Compound, Case, Method, Remark, Result
an adlayer of CHC on Ir(211), 1.09 nm² cell, RPBE//rev-vdW-DF2, at best metastable in rev-vdW-DF2, "average formation energy per adsorbed species at 10.1 per square nanometre, relative to CH₄ and H₂ in the gas phase 3.69 eV"
acac/Mo(111), "1.2 nm² cell, acac: acetylacetonate", optB88-vdW//rev-vdW-DF2, not checked against measurements, "coverage-dependent average formation energy per adsorbate, θ = 0.8 nm⁻², relative to CH₄, H₂O and H₂ in the gas phase 2.24 eV; coverage-dependent average formation energy per adsorbate, θ = 1.7 nm⁻², relative to CH₄, H₂O and H₂ in the gas phase 2.19 eV; coverage-dependent average formation energy per adsorbate, θ = 2.5 nm⁻², relative to CH₄, H₂O and H₂ in the gas phase 2.39 eV; coverage-dependent average formation energy per adsorbate, θ = 3.3 nm⁻², relative to CH₄, H₂O and H₂ in the gas phase 2.67 eV; coverage-dependent average formation energy per adsorbate, θ = 4.2 nm⁻², relative to CH₄, H₂O and H₂ in the gas phase 3.23 eV"
NH* adlayer on Mo–Si-terminated tetragonal MoSi₂(110), 1.25 nm² cell, RPBE//rev-vdW-DF2, "not checked against measurements; the surface itself rearranges; at best metastable in rev-vdW-DF2; may be far too high, as forms that rebuild the surface were set aside", "average formation energy per adsorbed species at 13.6 per square nanometre, relative to NH₃ and H₂ in the gas phase 0.59 eV; average formation energy per adsorbed species at 15.2 per square nanometre, relative to NH₃ and H₂ in the gas phase 0.86 eV"
an adlayer of atomic I on Si-terminated C54-TiSi2(111), 1.36 nm² cell, r²SCAN+rVV10//rev-vdW-DF2, not checked against measurements; the surface itself rearranges, "mean formation energy per adsorbate at 6.6 per nm², against I2(g) -1.26 eV; mean formation energy per adsorbate at 7.3 per nm², against I2(g) -1.18 eV"
N(CH₃)₂ on CsCl-type RuSi(110) with mixed Ru/Si termination, 0.97 nm² cell, r²SCAN+rVV10//rev-vdW-DF2, "not checked against measurements; at best metastable in rev-vdW-DF2; a forced packing, past saturation", "coverage-dependent average formation energy per adsorbate, θ = 8.2 nm⁻², relative to CH₄, NH₃ and H₂ in the gas phase 4.46 eV"
layer of CHC adsorbed on the nickel/silicon-terminated (010) face of NiSi (indexed with b < a < c), 1.16 nm² cell, rev-vdW-DF2, not checked against measurements; the surface itself rearranges, "average formation energy per adsorbed species at 10.4 per square nanometre, relative to CH₄ and H₂ in the gas phase 3.59 eV"
Cp-covered CoSi₂(111) surface terminated by Si, 1.12 nm² cell, rev-vdW-DF2, not checked against measurements; the surface itself rearranges; the thin slab's top layer has slid, "average formation energy per adsorbed species at 3.6 per square nanometre, relative to CH₄ and H₂ in the gas phase 5.55 eV; average formation energy per adsorbed species at 5.4 per square nanometre, relative to CH₄ and H₂ in the gas phase 6.03 eV"
atomic nitrogen overlayer on the ruthenium (0001) surface, 1.02 nm² cell, optB88-vdW//rev-vdW-DF2, -, "mean formation energy per adsorbate at 1.0 per nm², against N₂(g) -1.15 eV; mean formation energy per adsorbate at 3.9 per nm², against N₂(g) -1.00 eV; mean formation energy per adsorbate at 5.9 per nm², against N₂(g) -0.78 eV; mean formation energy per adsorbate at 7.9 per nm², against N₂(g) -0.58 eV; mean formation energy per adsorbate at 9.8 per nm², against N₂(g) -0.35 eV; mean formation energy per adsorbate at 11.8 per nm², against N₂(g) -0.16 eV"
acac/Rh(111), "1.57 nm² cell, acac: acetylacetonate", optB88-vdW//rev-vdW-DF2, not checked against measurements; lies above a mixture of thinner and denser layers in rev-vdW-DF2, "coverage-dependent average formation energy per adsorbate, θ = 3.8 nm⁻², relative to CH₄, H₂O and H₂ in the gas phase 4.62 eV"
Cl adatom overlayer on Si/Ti-terminated Ti₅Si₃(0001), 1.44 nm² cell, r²SCAN+rVV10//rev-vdW-DF2, "not checked against measurements; run without spin, with rev-vdW-DF2's change with spin added; the program warned about an electronic state", "mean formation energy per adsorbate at 0.7 per nm², against Cl₂(g) -3.92 eV; mean formation energy per adsorbate at 2.8 per nm², against Cl₂(g) -3.51 eV; mean formation energy per adsorbate at 11.1 per nm², against Cl₂(g) -2.11 eV"
H adlayer on the Si-terminated Mo₃Si(110) surface, 1.35 nm² cell, RPBE//rev-vdW-DF2, not checked against measurements, "mean formation energy per adsorbate at 0.7 per nm², against H₂(g) 0.02 eV; mean formation energy per adsorbate at 14.8 per nm², against H₂(g) -0.01 eV; mean formation energy per adsorbate at 17.7 per nm², against H₂(g) -0.02 eV"
atomic W overlayer on the Si-terminated (112) plane of WSi₂ with tetragonal crystal structure, 1.24 nm² cell, RPBE//rev-vdW-DF2, not checked against measurements; lies above a mixture of thinner and denser layers in rev-vdW-DF2, "average formation energy per adsorbed species at 4.8 per square nanometre, referred to solid tungsten 1.08 eV"